When an H atom (of a hydroxyl; nearest O at 1.025 and 1.52 Å; its O has Ga at 1.92 Å (which has 4 O), Zn at 2.01 Å (4 O), Zn at 2.28 Å (5 O)) at interstitial H (charge +1; as a hydroxyl; nearest metals Ga at 2.2 Å, Ga at 2.4 Å, Zn at 2.5 Å, Zn at 2.7 Å and Zn at 2.9 Å) in amorphous ternary oxide containing gallium and zinc in a mole ratio of 1 to 2 is calculated with HSE06 on r²SCAN geometries (remark: such values missed their lab check, which had only other elements; a learned potential made the glass), the quadrupole coupling C_Q of ²H is 0.143 MHz and the field-gradient asymmetry η is 0.17. When 4H-SiC:Mn (P63mc, 1.56% of Si sites, [Mn] = 7.6×10²⁰ cm⁻³) (dopants: neutral and periodic, site: quasi-cubic, neighbors: 4 C, lattice: undoped r2SCAN, site symmetry: 3m, SOC: off) is calculated with r2SCAN (remark: not checked against measurements; another form is close in energy, and other methods may prefer it), the shift on doping of the fourth-lowest level into which the conduction band edge splits (minority spin) is 0.450 eV and the spectral weight of the fourth-lowest level into which the conduction band edge splits (minority spin) is 8 %. When the reaction N2O* → NO* + N* on Ir(111) precovered with 1.9 (MeCp) per nm² (1.61 nm² cell) is calculated with harmonic transition-state theory on optB88-vdW//rev-vdW-DF2 (remark: the same calculation in rev-vdW-DF2 missed its lab check on clean surfaces' barriers; the barrier may be too high, as the path starts above the reactants' lowest state), the log10 of the forward rate constant in s⁻¹ (200 °C) is 6.5, the log10 of the forward rate constant in s⁻¹ (300 °C) is 7.7, the log10 of the forward rate constant in s⁻¹ (400 °C) is 8.5, the log10 of the backward rate constant in s⁻¹ (300 °C, per site at unit coverages) is -0.5 and the log10 of the reaction probability per collision from the gas (300 °C, if the layer doesn't block it) is -1.0. We ran HSE06 on the zinc–vacancy complex (Zn(Ga)–v(As)) in zinc blende gallium(III) arsenide (#216) (charge -1, spin 1/2, about Cs symmetry, nucleus: Ga with 3 As at 2.49 Å, with the most spin) (remark: this charge is never the stable one) and found that its net spin on the atom (in its Voronoi cell) is 0.403 electrons, its net s spin on the atom (in its PAW sphere) is 0.140 electrons, its net p spin on the atom (in its PAW sphere) is 0.169 electrons and its net d spin on the atom (in its PAW sphere) is -0.002 electrons. We ran r²SCAN + transition-state theory with a kT/h prefactor on a Si dangling bond (backed by two O and one Si) near the interface of SiO2 on Si(111) (1.4 Å into the amorphous SiO2 from interface 1, total charge 0, reaction: Si-H + HF → Si-F + H2) (remark: one path at one site in one model; not checked against measurements) and found that its log10 of the zero-point-corrected forward rate per second (at 125 °C) is 2.1 and its log10 of the zero-point-corrected forward rate per second (at 400 °C) is 6.7. When a C atom (in CH4Al; bonded to 3 H and Al) of reacted AlHMe2 (split into CH4AlCl (with Cl from the slab, on Cl) and CH3 (on Si)) on Si(100)-(2×1), with one Cl on each dimer atom (coverage 0.85 per nm²) is calculated with HSE06 ΔSCF on r²SCAN+rVV10 geometries (remark: its lab check passed, but had no case like this; other products may be lower), the core-level C 1s binding energy (from the vacuum level of the adsorbate-free surface, calibrated to one measured line) is 288.46 eV. When an N atom (in a molecule with no bond to the surface; bonded to 2 C and Zr; accepting an H bond from N; one of 4 alike) of intact adsorbed Zr(NEtMe)4 on NH₂- and NH-covered beta-phase Si₃N₄(0001) (6.0 and 6.0 per nm², respectively) (coverage = 0.67/nm2) is calculated with r²SCAN ΔSCF on r²SCAN+rVV10 geometries (remark: not checked against measurements), the core-level N 1s binding-energy shift (relative to N bonded to 2 C and Zr in gaseous Zr(NEtMe)4) is -0.65 eV, the initial-state part of the N 1s shift (relative to N bonded to 2 C and Zr in gaseous Zr(NEtMe)4) is 0.15 eV and the final-state (screening) part of the N 1s shift (relative to N bonded to 2 C and Zr in gaseous Zr(NEtMe)4) is -0.80 eV. When the carbon–vacancy complex (Cᵢ–v(Zr)) in AlZr (#63) (in a hole beside the vacant site) is calculated with PBEsol (remark: not checked against measurements), the formation energy relative to that of another arrangement of the same pair is -0.72 eV, the formation energy relative to that of C's most stable site (extreme Zr-rich limit, where a native defect costs no energy) is 3.31 eV, the formation energy relative to that of C's most stable site (extreme Al-rich limit, where a native defect costs no energy) is 2.17 eV and the formation energy relative to that of C's most stable site (chemical potentials midway between their two extremes) is 2.74 eV.